Computed values

compound	space group	theory	shear elastic modulus [GPa]	Young's modulus [GPa]	observed
MgVO2	I41/amd	r2SCAN	113	280	-
Zr₉O₁₀	Cm	r2SCAN	127	318	-
Mg₂IrB₂	P4/mbm	PBEsol	84	214	-
BaCdPF	P4/nmm	r2SCAN+rVV10	31	79	-
PtSn3O8	P2/m	r2SCAN	95	250	-
SrTaN₂	R-3m	r2SCAN	139	338	-
Zr₁₂O₁₃	C2	r2SCAN	127	317	-
Co₃CuSi₈	P4/mmm	r2SCAN	80	208	-
Ni₃Si	Pm-3m	r2SCAN	117	302	Young's modulus = 139.3 GPa
LiHf₃Re₂	P-3m1	r2SCAN	68	179	-
Ta3Co	P4/mmm	r2SCAN	73	195	-
GaAl₃P₄	P-43m	r2SCAN	53	133	-
HfTa3Ni3Al5	Cm	r2SCAN	117	288	-
YGa₃	P6₃/mmc	r2SCAN	46	116	-
W5O12	Aem2	r2SCAN	91	227	-
LuScO₃	P6₃cm	r2SCAN	77	200	-
Ti₃Ta₅C₄	Pmc2₁	r2SCAN	136	342	-
WMoC₂	P-6m2	r2SCAN	275	665	-
ZrTa3Re4	P4/mmm	r2SCAN	129	334	-
NbMo2BC	Cmcm	r2SCAN	160	407	-
NiZnAl₂	P4₂/mnm	PBEsol	71	177	-
Ca(BF₄)₂	I4₁/acd	r2SCAN	18	44	-
LaMg2Si2	P4/mmm	r2SCAN	54	128	-
CaCo₂O₄	Pmmn	PBEsol	71	185	-